Calculated properties

r²SCAN predicts that K2Nd2Sb2O in #139 has an E_form of -1.58 eV atom⁻¹.

derived from DFT (r²SCAN) predicts that NaTi2Ge2NOF18 in #4 (start: r²SCAN) has an Eg (r2SCAN starting point of G0W0) of 3.87 eV.

r²SCAN gives Sr2Sc2O5 in Pnna a calculated bandgap energy of 4.53 eV.

r²SCAN gives Fe7AlN2 in #225 an E_form of -0.10 eV atom⁻¹.

r²SCAN+U predicts that NaCa5Ni4O12 in C2 (remark: the magnetic order is undecided) has a highest magnetic moment on any atom of 1.68 μB, a saturation magnetic polarisation Js of 0.14 T and an energy change from FM to the most stable non-FM ordering of 0.0 meV per magnetic atom.

r²SCAN predicts that Ag2HfGeO5 in #62 has a mass density of 8.25 g/cm³, an E_compound − E_competing phases of 30 meV per atom and an atomization energy per atom of 5.26 eV atom⁻¹.

r²SCAN+rVV10 gives Mg2HfAs in #6 an E_form of -0.53 eV atom⁻¹.

r²SCAN+U gives NiSc2O3(O2) in C2/c a net magnetization of 0.00 μB/atom.

r²SCAN+U+rVV10 gives Ni2SnO5 in C2/m a highest magnetic moment on any atom of 1.63 μB, a saturation magnetic polarisation Js of 0.00 T and an energy change from FM to the most stable non-FM ordering of -4 meV per magnetic atom.

r²SCAN+rVV10 gives TbTiVN4 in #2 (remark: 4f moments left out) a net magnetization of 0.00 μB/atom.

r²SCAN predicts that RbTiF4(001) in #129 has a specific surface energy of 0.41 J/m^2.

r²SCAN gives SrMgFe2 in #139 a mean atomic volume of 24.1 Å3/atom.